Calculated properties

Q: What does r2SCAN meta-GGA give for tetragonal IrAg2Zn5 (space group I4/mmm, no. 139)?
A: The mean Bader charge on iridium atoms is -1.09 e, the mean Bader charge on silver atoms is -0.23 e and the mean Bader charge on zinc atoms is 0.31 e.